According to MACE-MPA-0 (machine-learned potential), LiBiO3 [R3c] has an elastic constant C$_{44}$ of 53.46 GPa, a VRH Poisson's ratio of 0.241, a polycrystalline longitudinal sound velocity of 4.513 km/s, a transverse wave speed c$_T$ in a polycrystalline solid of 2.636 km/s and a Debye temperature derived from elastic moduli of 379.1 K. At the PET-OMat-S (machine-learned potential) level, Mg$_7$S$_5$SeTe [R3m, no. 160] shows an elastic constant C$_{44}$ of 14.85 GPa, a VRH Poisson's ratio of 0.349, a polycrystalline longitudinal sound velocity of 5.254 km/s, a transverse wave speed c$_T$ in a polycrystalline solid of 2.531 km/s and a Debye temperature derived from elastic moduli of 289.6 K. At the MACE-MPA-0 (machine-learned potential) level, GdSH [P$\bar{6}$m2, no. 187] shows an elastic constant C$_{44}$ of 58.02 GPa, a VRH Poisson's ratio of 0.197, a polycrystalline longitudinal sound velocity of 5.065 km/s, a transverse wave speed c$_T$ in a polycrystalline solid of 3.112 km/s and a Debye temperature derived from elastic moduli of 408.0 K. At the PET-OMAD-S (machine-learned potential) level, Ga4Al3P4As3 [R3m] shows an elastic constant C$_{44}$ of 35.37 GPa, a VRH Poisson's ratio of 0.267, a Vickers hardness (empirical model) of 6.143 GPa, a polycrystalline longitudinal sound velocity of 5.698 km/s, a transverse wave speed c$_T$ in a polycrystalline solid of 3.212 km/s and a Debye temperature derived from elastic moduli of 383.7 K. According to MACE-MPA-0 (machine-learned potential), Ba$_4$PBiO [I4mm, no. 107] has an elastic constant C$_{44}$ of 12.35 GPa, a VRH Poisson's ratio of 0.295, a polycrystalline longitudinal sound velocity of 3.200 km/s, a transverse wave speed c$_T$ in a polycrystalline solid of 1.726 km/s and a Debye temperature derived from elastic moduli of 174.4 K. According to PET-OMat-S (machine-learned potential), Ta$_2$OsIr$_2$NiZn$_2$ [P$\bar{4}$m2, no. 115] (remark: doubtful: it relaxed to a cell whose proportions differ from the given one's by over 8%) has an elastic constant C$_{44}$ of 115.3 GPa, a VRH Poisson's ratio of 0.352, a polycrystalline longitudinal sound velocity of 4.559 km/s, a transverse wave speed c$_T$ in a polycrystalline solid of 2.180 km/s and a Debye temperature derived from elastic moduli of 297.4 K. At the PET-OMat-S (machine-learned potential) level, Hf$_5$In$_2$N$_3$ [R$\bar{3}$m, no. 166] shows an elastic constant C$_{44}$ of 93.70 GPa, a VRH Poisson's ratio of 0.259, a polycrystalline longitudinal sound velocity of 4.723 km/s, a transverse wave speed c$_T$ in a polycrystalline solid of 2.695 km/s and a Debye temperature derived from elastic moduli of 354.8 K. At the PET-OMat-S (machine-learned potential) level, Ag3Ni [P4/mmm] shows an elastic constant C$_{44}$ of 53.50 GPa, a VRH Poisson's ratio of 0.382, a polycrystalline longitudinal sound velocity of 3.764 km/s, a transverse wave speed c$_T$ in a polycrystalline solid of 1.645 km/s and a Debye temperature derived from elastic moduli of 219.9 K. At the MACE-MPA-0 (machine-learned potential) level, Y$_2$NiGa [P4/mmm, no. 123] shows an elastic constant C$_{44}$ of 38.56 GPa, a VRH Poisson's ratio of 0.285, a polycrystalline longitudinal sound velocity of 4.414 km/s, a transverse wave speed c$_T$ in a polycrystalline solid of 2.422 km/s and a Debye temperature derived from elastic moduli of 289.7 K. According to PET-OMat-S (machine-learned potential), Hf$_4$MnFe$_3$ [P4/mmm, no. 123] has an elastic constant C$_{44}$ of 59.27 GPa, a VRH Poisson's ratio of 0.296, a polycrystalline longitudinal sound velocity of 4.639 km/s, a transverse wave speed c$_T$ in a polycrystalline solid of 2.495 km/s and a Debye temperature derived from elastic moduli of 333.1 K. At the MACE-MPA-0 (machine-learned potential) level, SrLi4Ge3 [P4/mmm] shows an elastic constant C$_{44}$ of 17.49 GPa, a VRH Poisson's ratio of 0.236, a polycrystalline longitudinal sound velocity of 3.723 km/s, a transverse wave speed c$_T$ in a polycrystalline solid of 2.188 km/s and a Debye temperature derived from elastic moduli of 260.3 K. At the MACE-MPA-0 (machine-learned potential) level, Pd$_5$Cu$_3$ [P4/mmm, no. 123] (on the lattice of Au5Cu3) shows an elastic constant C$_{44}$ of 56.41 GPa, a VRH Poisson's ratio of 0.324, a polycrystalline longitudinal sound velocity of 3.586 km/s, a transverse wave speed c$_T$ in a polycrystalline solid of 1.829 km/s and a Debye temperature derived from elastic moduli of 242.8 K.